Within r²SCAN, ScZrN2 (No. 123) is found to have a reflectivity (450 nm) of 10 %, a reflectivity (550 nm) of 70 %, a reflectivity (633 nm) of 87 % and a reflectivity (650 nm) of 88 %.
Nb2V3B6 (Cmmm) was studied in r²SCAN, where its reflectivity (450 nm) equals 48 %, its reflectivity (550 nm) equals 51 %, its reflectivity (633 nm) equals 54 % and its reflectivity (650 nm) equals 54 %.
Within r²SCAN, Ba2SmCu3O7 (Pmmm) is found to have a reflectivity (450 nm) of 20 %, a reflectivity (550 nm) of 19 %, a reflectivity (633 nm) of 22 % and a reflectivity (650 nm) of 24 %.
Within r²SCAN, SrPd3Ge (Imma) is found to have a reflectivity (450 nm) of 52 %, a reflectivity (550 nm) of 50 %, a reflectivity (633 nm) of 51 % and a reflectivity (650 nm) of 51 %.
CaPdAuGa2 (P4/nmm) was studied in r²SCAN, where its reflectivity (450 nm) equals 59 %, its reflectivity (550 nm) equals 71 %, its reflectivity (633 nm) equals 72 % and its reflectivity (650 nm) equals 72 %.
Within r²SCAN, LaAlSi (No. 187) is found to have a reflectivity (450 nm) of 41 %, a reflectivity (550 nm) of 42 %, a reflectivity (633 nm) of 52 % and a reflectivity (650 nm) of 55 %.
Sc4Hf4Zr (No. 12) was studied in r²SCAN, where its reflectivity (450 nm) equals 55 %, its reflectivity (550 nm) equals 56 %, its reflectivity (633 nm) equals 54 % and its reflectivity (650 nm) equals 55 %.
YScInGa (No. 99) was studied in r²SCAN, where its reflectivity (450 nm) equals 59 %, its reflectivity (550 nm) equals 58 %, its reflectivity (633 nm) equals 58 % and its reflectivity (650 nm) equals 58 %.
Within r²SCAN, BaSr2Al2Sn2 (No. 71) is found to have a reflectivity (450 nm) of 47 %, a reflectivity (550 nm) of 44 %, a reflectivity (633 nm) of 42 % and a reflectivity (650 nm) of 42 %.
Within r²SCAN, La2Rh3InAs4 (No. 115) is found to have a reflectivity (450 nm) of 44 %, a reflectivity (550 nm) of 46 %, a reflectivity (633 nm) of 46 % and a reflectivity (650 nm) of 47 %.
Within r²SCAN, Ba2AgIn2 (No. 12) is found to have a reflectivity (450 nm) of 56 %, a reflectivity (550 nm) of 55 %, a reflectivity (633 nm) of 55 % and a reflectivity (650 nm) of 54 %.
copper ditelluride (No. 58) was studied in r2SCAN+rVV10, where its reflectivity (450 nm) equals 42 %, its reflectivity (550 nm) equals 53 %, its reflectivity (633 nm) equals 58 % and its reflectivity (650 nm) equals 58 %.
Within r²SCAN, Ca6Pd5Zn (No. 71) is found to have a reflectivity (450 nm) of 52 %, a reflectivity (550 nm) of 67 %, a reflectivity (633 nm) of 74 % and a reflectivity (650 nm) of 75 %.
indium bismuthide (No. 71) was studied in r2SCAN+rVV10, where its reflectivity (450 nm) equals 82 %, its reflectivity (550 nm) equals 80 %, its reflectivity (633 nm) equals 78 % and its reflectivity (650 nm) equals 77 %.
Within r²SCAN, Ca2Au12Zn5 (No. 166) is found to have a reflectivity (450 nm) of 61 %, a reflectivity (550 nm) of 77 %, a reflectivity (633 nm) of 81 % and a reflectivity (650 nm) of 81 %.
MgRuIn (No. 63) was studied in r²SCAN, where its reflectivity (450 nm) equals 45 %, its reflectivity (550 nm) equals 49 %, its reflectivity (633 nm) equals 46 % and its reflectivity (650 nm) equals 45 %.
Within r²SCAN, NbVCu2Si4 (No. 99) is found to have a reflectivity (450 nm) of 48 %, a reflectivity (550 nm) of 55 %, a reflectivity (633 nm) of 56 % and a reflectivity (650 nm) of 55 %.
Within r²SCAN, Hf2ZrSi2 (No. 127) is found to have a reflectivity (450 nm) of 44 %, a reflectivity (550 nm) of 48 %, a reflectivity (633 nm) of 51 % and a reflectivity (650 nm) of 51 %.
Within r²SCAN, Ti5Ir4Cu (No. 123) is found to have a reflectivity (450 nm) of 46 %, a reflectivity (550 nm) of 43 %, a reflectivity (633 nm) of 39 % and a reflectivity (650 nm) of 39 %.
SrNiPdGe2 (No. 119) was studied in r²SCAN, where its reflectivity (450 nm) equals 45 %, its reflectivity (550 nm) equals 37 %, its reflectivity (633 nm) equals 41 % and its reflectivity (650 nm) equals 44 %.
Within r2SCAN+rVV10, Sr4LaY3Te8 (R-3m) is found to have a reflectivity (450 nm) of 19 %, a reflectivity (550 nm) of 12 %, a reflectivity (633 nm) of 10 % and a reflectivity (650 nm) of 10 %.
BiTiS2 (No. 166) was studied in r²SCAN, where its reflectivity (450 nm) equals 42 %, its reflectivity (550 nm) equals 42 %, its reflectivity (633 nm) equals 43 % and its reflectivity (650 nm) equals 44 %.
Y6Zn2Sb (Immm) was studied in r²SCAN, where its reflectivity (450 nm) equals 44 %, its reflectivity (550 nm) equals 50 %, its reflectivity (633 nm) equals 53 % and its reflectivity (650 nm) equals 53 %.
AgCu2SnTe4 (No. 121) was studied in r2SCAN+rVV10, where its reflectivity (450 nm) equals 29 %, its reflectivity (550 nm) equals 23 %, its reflectivity (633 nm) equals 24 % and its reflectivity (650 nm) equals 25 %.
Within r²SCAN, TiCrB4 (No. 71) is found to have a reflectivity (450 nm) of 48 %, a reflectivity (550 nm) of 53 %, a reflectivity (633 nm) of 56 % and a reflectivity (650 nm) of 56 %.
WMo4Si3 (No. 140) was studied in r²SCAN, where its reflectivity (450 nm) equals 57 %, its reflectivity (550 nm) equals 51 %, its reflectivity (633 nm) equals 53 % and its reflectivity (650 nm) equals 55 %.
Mg3Ag4In2Ga2 (P-3m1) was studied in r²SCAN, where its reflectivity (450 nm) equals 71 %, its reflectivity (550 nm) equals 70 %, its reflectivity (633 nm) equals 67 % and its reflectivity (650 nm) equals 69 %.
Within r²SCAN, FeAl2B2 (No. 127) is found to have a reflectivity (450 nm) of 45 %, a reflectivity (550 nm) of 40 %, a reflectivity (633 nm) of 44 % and a reflectivity (650 nm) of 45 %.
ScAgSn (No. 216) was studied in r²SCAN, where its reflectivity (450 nm) equals 51 %, its reflectivity (550 nm) equals 50 %, its reflectivity (633 nm) equals 50 % and its reflectivity (650 nm) equals 50 %.
Ni2Ge3 (No. 62) was studied in r²SCAN, where its reflectivity (450 nm) equals 55 %, its reflectivity (550 nm) equals 55 %, its reflectivity (633 nm) equals 57 % and its reflectivity (650 nm) equals 57 %.
Within r²SCAN, Zr3Ti2Sn3 (P63/mcm) is found to have a reflectivity (450 nm) of 47 %, a reflectivity (550 nm) of 54 %, a reflectivity (633 nm) of 56 % and a reflectivity (650 nm) of 56 %.
Within r²SCAN, VW14Mo (Cmmm) is found to have a reflectivity (450 nm) of 52 %, a reflectivity (550 nm) of 55 %, a reflectivity (633 nm) of 57 % and a reflectivity (650 nm) of 57 %.